Relaxed structures from a DFT study of these cases:
- H2 adsorbed on amorphous MoO3 with 4.1 OH per nm² (a model of molybdenum's native oxide), carrying the product of Ru(PhEt)(Et-chd) → Ru(PhEt)* + Et-chd
- the reaction Ru(PhEt)* + H2 → Ru(H2)* + PhEt on amorphous MoO3 with 4.1 OH per nm² (a model of molybdenum's native oxide), carrying the product of Ru(PhEt)(Et-chd) → Ru(PhEt)* + Et-chd
- the reaction Ru(PhEt)* + H2 → RuH(PhEt)* + H* (with that H on an atom that held the fragment) on amorphous MoO3 with 4.1 OH per nm² (a model of molybdenum's native oxide), carrying the product of Ru(PhEt)(Et-chd) → Ru(PhEt)* + Et-chd
- the reaction Ru(PhEt)* + H2 → RuH(PhEt·H)* on amorphous MoO3 with 4.1 OH per nm² (a model of molybdenum's native oxide), carrying the product of Ru(PhEt)(Et-chd) → Ru(PhEt)* + Et-chd

They can include metastable forms and reference structures, such as a clean host or a free molecule. Learned potentials proposed many of the starting structures, and made any amorphous part.

A slab (C8H18Mo24O75Ru, net moment 2 μB), relaxed in r2SCAN+rVV10 with the first 43 atoms held:
126
Lattice="13 0 0 -6.5 11.2583 0 0 0 30" pbc="T T F"
O -2.151 4.494 6
O -0.95 9.185 7.229
O 8.567 1.091 7.396
Mo -2.117 4.834 7.626
O -1.539 6.527 7.747
O 6.435 5.624 7.984
O 9.152 5.327 8.115
O -0.499 4.087 8.322
O 10.257 3.019 8.43
O 5.813 8.746 8.506
O 2.169 2.164 8.592
O 3.189 4.625 8.637
Mo -1.074 8.255 8.609
O 0.763 7.199 8.722
Mo 8.963 1.84 8.828
O 2.924 8.847 8.979
O 7.749 3.328 9.081
Mo 7.602 5.463 9.164
O -2.623 8.65 9.317
O 4.824 2.537 9.488
Mo 2.947 3.269 9.6
O 0.022 9.267 9.84
O 9.829 0.616 9.915
O -0.38 1.605 9.937
O 7.693 7.056 9.885
Mo 1.635 8.255 9.87
Mo -0.291 3.282 9.985
O -5.095 9.765 10.029
O 7.378 1.193 10.089
Mo 6.277 8.704 10.109
O -2.503 11.09 10.23
Mo 6.331 2.698 10.397
O 1.331 3.843 10.587
O 6.424 4.612 10.554
O -1.199 6.78 10.633
O 5.244 7.024 10.683
O 5.21 9.742 10.908
Mo -3.538 9.984 10.949
O 9.081 5.018 10.977
O -1.529 3.874 11.064
O 2.178 7.141 11.236
O 3.85 4.557 11.278
O 2.118 9.838 11.312
Mo 9.013 0.257 11.621
O 3.063 2.146 11.627
O 9.003 2.451 11.672
Mo 4.943 5.762 11.86
O 5.951 2.432 12.049
O -2.623 8.645 11.974
Mo 9.62 4.026 12.283
Mo -1.513 7.171 12.279
O -4.097 10.917 12.355
O 7.049 8.26 12.457
O 10.304 0.223 12.687
O 7.502 0.476 12.802
O 6.32 5.262 12.902
O -2.215 5.687 12.904
O 0.151 7.37 12.939
O 0.758 1.782 12.951
O 4.045 6.77 13.077
Mo 2.689 1.609 13.224
Mo 2.104 7.093 13.216
O 10.973 2.94 13.412
O 4.446 0.788 13.681
O 8.547 4.349 13.665
Mo 6.254 1.049 13.995
Mo -0.604 2.174 14.13
O 2.018 5.561 14.097
Mo 6.907 8.325 14.185
O 2.268 8.445 14.243
O 2.891 2.989 14.265
O -2.036 7.878 14.435
O 6.643 2.644 14.652
Mo 6.682 4.646 14.707
O 5.547 9.325 14.721
O -4.637 9.015 14.895
H 2.823 9.717 14.946
O 2.049 0.555 14.974
O 4.954 4.645 15.025
O 6.872 6.688 14.979
H -2.252 10.52 15.007
O 11.983 0.785 15.107
O 0.033 3.385 15.147
O 0.014 11.243 15.274
O 3.257 10.47 15.442
H -1.205 4.537 15.523
Ru 3.023 4.669 15.732
O -1.896 5.142 15.867
O -2.522 10.165 15.872
H 8.28 6.765 15.991
Mo -2.59 8.147 16.043
O 7.774 4.492 16.272
O -3.821 6.704 16.391
Mo 4.809 10.435 16.383
Mo -4.44 10.848 16.461
O 10.005 2.732 16.56
H 2.225 7.317 16.553
Mo 9.605 4.401 16.743
H 0.374 5.659 16.825
O 6.824 10.538 16.778
C 2.436 6.332 16.953
O -1.29 7.799 17.038
C 1.387 5.378 17.089
H 4.559 6.687 17.089
H 10.589 1.4 17.211
H 0.671 2.179 17.292
C 3.763 5.974 17.259
O 4.685 9.042 17.321
H 6.085 2.046 17.376
C 1.656 4.064 17.514
O -3.868 9.122 17.458
O 10.9 0.508 17.567
H -0.401 3.543 17.569
C 4.058 4.628 17.62
O 2.528 0.665 17.674
H 5.564 1.598 17.662
C 3.025 3.677 17.686
H 5.089 4.313 17.724
C 0.556 3.107 17.849
H 3.254 2.637 17.878
H -4.564 8.586 17.851
O 9.726 4.706 18.395
C 0.572 2.803 19.351
H -0.251 2.128 19.586
H 1.503 2.317 19.646
H 0.448 3.712 19.94

A slab (C8H18Mo24O75Ru, net moment 2 μB), relaxed in r2SCAN+rVV10 with the first 43 atoms held:
126
Lattice="13 0 0 -6.5 11.2583 0 0 0 30" pbc="T T F"
O -2.151 4.494 6
O -0.95 9.185 7.229
O 8.567 1.091 7.396
Mo -2.117 4.834 7.626
O -1.539 6.527 7.747
O 6.435 5.624 7.984
O 9.152 5.327 8.115
O -0.499 4.087 8.322
O 10.257 3.019 8.43
O 5.813 8.746 8.506
O 2.169 2.164 8.592
O 3.189 4.625 8.637
Mo -1.074 8.255 8.609
O 0.763 7.199 8.722
Mo 8.963 1.84 8.828
O 2.924 8.847 8.979
O 7.749 3.328 9.081
Mo 7.602 5.463 9.164
O -2.623 8.65 9.317
O 4.824 2.537 9.488
Mo 2.947 3.269 9.6
O 0.022 9.267 9.84
O 9.829 0.616 9.915
O -0.38 1.605 9.937
O 7.693 7.056 9.885
Mo 1.635 8.255 9.87
Mo -0.291 3.282 9.985
O -5.095 9.765 10.029
O 7.378 1.193 10.089
Mo 6.277 8.704 10.109
O -2.503 11.09 10.23
Mo 6.331 2.698 10.397
O 1.331 3.843 10.587
O 6.424 4.612 10.554
O -1.199 6.78 10.633
O 5.244 7.024 10.683
O 5.21 9.742 10.908
Mo -3.538 9.984 10.949
O 9.081 5.018 10.977
O -1.529 3.874 11.064
O 2.178 7.141 11.236
O 3.85 4.557 11.278
O 2.118 9.838 11.312
Mo 9.013 0.258 11.622
O 3.064 2.147 11.627
O 9.002 2.45 11.674
Mo 4.944 5.762 11.859
O 5.95 2.43 12.048
O -2.623 8.646 11.973
Mo 9.62 4.027 12.282
Mo -1.513 7.172 12.279
O -4.097 10.917 12.356
O 7.051 8.262 12.453
O 10.305 0.223 12.685
O 7.502 0.472 12.809
O 6.325 5.268 12.899
O -2.215 5.688 12.904
O 0.152 7.369 12.938
O 0.759 1.784 12.951
O 4.045 6.77 13.077
Mo 2.689 1.609 13.222
Mo 2.104 7.092 13.217
O 10.974 2.941 13.412
O 4.446 0.788 13.681
O 8.549 4.351 13.665
Mo 6.253 1.054 13.997
Mo -0.603 2.176 14.13
O 2.017 5.562 14.099
Mo 6.908 8.329 14.182
O 2.268 8.444 14.244
O 2.894 2.992 14.26
O -2.034 7.879 14.433
O 6.64 2.652 14.643
Mo 6.685 4.651 14.704
O 5.546 9.327 14.715
O -4.637 9.02 14.892
H 2.821 9.719 14.942
O 2.047 0.555 14.973
O 4.955 4.652 15.017
O 6.873 6.693 14.977
H -2.258 10.52 15.003
O 11.983 0.787 15.107
O 0.034 3.387 15.148
O 6.508 0.005 15.291
O 3.256 10.474 15.435
H -1.202 4.538 15.529
Ru 3.028 4.663 15.729
O -1.893 5.143 15.872
O -2.523 10.166 15.87
H 8.283 6.767 15.989
Mo -2.587 8.149 16.042
O 7.775 4.498 16.269
O -3.819 6.706 16.389
Mo 4.806 10.434 16.379
Mo -4.443 10.846 16.459
O 10.004 2.732 16.56
H 2.237 7.309 16.566
Mo 9.605 4.402 16.743
H 0.385 5.651 16.838
O 6.82 10.533 16.775
C 2.448 6.321 16.961
O -1.287 7.802 17.036
C 1.399 5.367 17.096
H 4.572 6.674 17.089
H 10.586 1.398 17.21
H 0.674 2.17 17.287
C 3.776 5.96 17.26
O 4.678 9.039 17.312
H 6.027 1.509 17.469
C 1.668 4.051 17.514
O -3.868 9.12 17.455
O 10.897 0.505 17.564
H -0.391 3.538 17.574
C 4.071 4.612 17.612
O 2.521 0.658 17.676
C 3.038 3.661 17.678
H 5.102 4.296 17.707
C 0.566 3.097 17.849
H -4.562 8.582 17.849
H 6.253 2.051 17.927
H 3.268 2.619 17.864
O 9.721 4.706 18.396
C 0.586 2.785 19.349
H -0.238 2.112 19.584
H 1.516 2.296 19.639
H 0.466 3.693 19.942

A slab (H8Mo24O75Ru), relaxed in r2SCAN+rVV10 with the first 43 atoms held:
108
Lattice="13 0 0 -6.5 11.2583 0 0 0 30" pbc="T T F"
O -2.15 4.494 6
O -0.95 9.185 7.229
O 8.567 1.091 7.396
Mo -2.117 4.834 7.626
O -1.539 6.527 7.747
O 6.435 5.624 7.984
O 9.152 5.327 8.115
O -0.499 4.086 8.322
O 10.257 3.019 8.43
O 5.812 8.746 8.506
O 2.169 2.164 8.592
O 3.189 4.625 8.637
Mo -1.074 8.255 8.609
O 0.763 7.199 8.722
Mo 8.962 1.84 8.828
O 2.924 8.847 8.979
O 7.749 3.328 9.081
Mo 7.602 5.463 9.164
O -2.623 8.65 9.317
O 4.824 2.537 9.488
Mo 2.947 3.269 9.6
O 0.022 9.267 9.84
O 9.829 0.616 9.915
O -0.38 1.605 9.937
O 7.693 7.056 9.885
Mo 1.635 8.255 9.87
Mo -0.29 3.282 9.985
O -5.095 9.765 10.029
O 7.378 1.193 10.089
Mo 6.277 8.704 10.109
O -2.503 11.09 10.23
Mo 6.331 2.698 10.397
O 1.331 3.843 10.587
O 6.424 4.612 10.554
O -1.199 6.78 10.633
O 5.244 7.024 10.683
O 5.21 9.742 10.908
Mo -3.538 9.984 10.949
O 9.081 5.018 10.977
O -1.529 3.874 11.064
O 2.178 7.141 11.236
O 3.85 4.557 11.278
O 2.118 9.838 11.312
O 3.068 2.024 11.415
Mo 9.036 0.254 11.647
O 9.129 2.44 11.73
Mo 4.948 5.744 11.861
O -2.655 8.65 11.967
O 5.969 2.436 12.05
Mo 9.694 4.044 12.286
Mo -1.488 7.239 12.263
O -4.139 10.892 12.354
O 6.968 8.219 12.451
O 10.353 0.18 12.665
O 0.159 7.637 12.847
O 7.587 0.566 12.885
O 0.767 1.833 12.87
O -2.117 5.746 12.941
Mo 2.745 1.546 13.045
O 6.156 5.115 13.065
O 3.987 6.708 13.073
Mo 2.088 7.191 13.21
O -1.711 3.242 13.515
O 4.503 0.756 13.58
O 8.72 4.374 13.688
O 2.997 3.083 13.874
Mo 6.255 1.158 14.009
O 1.73 5.751 14.116
Mo -0.319 2.406 14.215
Mo 6.791 8.4 14.177
O 2.302 8.502 14.271
O -2.078 7.926 14.43
O 5.528 9.547 14.614
O 6.346 2.802 14.686
H -1.965 5.214 14.754
O 2.078 0.695 14.851
O -4.711 9.017 14.858
H 2.832 9.876 14.94
H -2.321 10.597 14.903
Mo 6.239 4.776 14.961
O 6.549 6.802 15.023
O 12.041 1.046 15.096
O 0.697 3.424 15.232
O 6.497 0.143 15.324
O 3.25 10.681 15.34
Ru 2.616 4.241 15.364
O 4.572 4.743 15.467
O -2.009 5.117 15.722
O -2.591 10.269 15.779
Mo -2.722 8.254 16.003
H 8.113 6.907 16.074
O 9.638 2.733 16.313
O 7.557 4.647 16.28
Mo 4.792 10.67 16.316
O 9.043 6.813 16.358
Mo -4.448 11.07 16.411
Mo 9.448 4.434 16.544
H 2.258 5.479 16.538
O -6.187 10.779 16.701
H 2.222 4.743 16.972
H 10.375 1.556 17.087
O -1.478 7.9 17.053
O 4.704 9.273 17.234
O -3.943 9.343 17.412
O 10.795 0.72 17.478
O 2.493 0.983 17.524
H -4.64 8.888 17.899
O 9.727 4.661 18.178

A slab (C8H16Mo24O75Ru, net moment 2 μB), relaxed in r2SCAN+rVV10 with the first 43 atoms held:
124
Lattice="13 0 0 -6.5 11.2583 0 0 0 30" pbc="T T F"
O -2.151 4.494 6
O -0.95 9.185 7.229
O 8.567 1.091 7.396
Mo -2.117 4.834 7.626
O -1.539 6.527 7.747
O 6.435 5.624 7.984
O 9.152 5.327 8.115
O -0.499 4.087 8.322
O 10.257 3.019 8.43
O 5.813 8.746 8.506
O 2.169 2.164 8.592
O 3.189 4.625 8.637
Mo -1.074 8.255 8.609
O 0.763 7.199 8.722
Mo 8.963 1.84 8.828
O 2.924 8.847 8.979
O 7.749 3.328 9.081
Mo 7.602 5.463 9.164
O -2.623 8.65 9.317
O 4.824 2.537 9.488
Mo 2.947 3.269 9.6
O 0.022 9.267 9.84
O 9.829 0.616 9.915
O -0.38 1.605 9.937
O 7.693 7.056 9.885
Mo 1.635 8.255 9.87
Mo -0.291 3.282 9.985
O -5.095 9.765 10.029
O 7.378 1.193 10.089
Mo 6.277 8.704 10.109
O -2.503 11.09 10.23
Mo 6.331 2.698 10.397
O 1.331 3.843 10.587
O 6.424 4.612 10.554
O -1.199 6.78 10.633
O 5.244 7.024 10.683
O 5.21 9.742 10.908
Mo -3.538 9.984 10.949
O 9.081 5.018 10.977
O -1.529 3.874 11.064
O 2.178 7.141 11.236
O 3.85 4.557 11.278
O 2.118 9.838 11.312
Mo 9.011 0.258 11.621
O 3.065 2.146 11.627
O 9.001 2.451 11.673
Mo 4.944 5.762 11.859
O 5.951 2.431 12.049
O -2.623 8.646 11.973
Mo 9.621 4.026 12.282
Mo -1.513 7.172 12.279
O -4.096 10.917 12.356
O 7.051 8.261 12.451
O 10.305 0.224 12.685
O 7.502 0.473 12.809
O 0.76 1.783 12.95
O 6.327 5.269 12.898
O -2.215 5.688 12.904
O 0.152 7.367 12.938
O 4.046 6.769 13.077
Mo 2.69 1.608 13.222
Mo 2.105 7.091 13.217
O 10.974 2.94 13.41
O 4.447 0.787 13.685
O 8.549 4.35 13.665
Mo 6.254 1.052 14.001
Mo -0.602 2.175 14.129
O 2.017 5.56 14.1
Mo 6.906 8.328 14.179
O 2.267 8.443 14.245
O 2.894 2.99 14.261
O -2.034 7.882 14.432
O 6.641 2.652 14.647
Mo 6.686 4.651 14.702
O 5.543 9.327 14.709
O -4.64 9.021 14.889
H 2.817 9.721 14.937
O 2.044 0.557 14.977
O 4.956 4.651 15.014
O 6.873 6.693 14.976
H -2.26 10.524 15.006
O 11.983 0.786 15.106
O 0.035 3.387 15.145
O 6.512 0.003 15.292
O 3.253 10.477 15.426
H -1.199 4.542 15.524
Ru 3.029 4.661 15.728
O -1.891 5.146 15.866
O -2.527 10.168 15.871
H 8.283 6.768 15.985
Mo -2.588 8.15 16.041
O 7.777 4.498 16.266
O -3.818 6.706 16.384
Mo 4.801 10.433 16.373
Mo -4.449 10.844 16.459
O 10.008 2.735 16.554
H 2.259 7.309 16.571
Mo 9.608 4.404 16.738
H 0.393 5.665 16.837
O 6.815 10.527 16.772
C 2.461 6.32 16.963
O -1.289 7.803 17.036
C 1.405 5.374 17.095
H 4.587 6.655 17.094
H 10.587 1.397 17.205
H 0.662 2.177 17.29
C 3.786 5.947 17.263
O 4.667 9.036 17.303
C 1.663 4.054 17.511
O -3.872 9.118 17.454
O 10.893 0.503 17.56
H -0.398 3.551 17.567
C 4.071 4.595 17.612
O 2.508 0.655 17.68
C 3.029 3.653 17.674
H 5.1 4.272 17.709
C 0.555 3.107 17.846
H -4.565 8.578 17.848
H 3.248 2.609 17.859
O 9.727 4.708 18.391
C 0.57 2.804 19.348
H -0.258 2.134 19.585
H 1.497 2.312 19.644
H 0.452 3.715 19.937
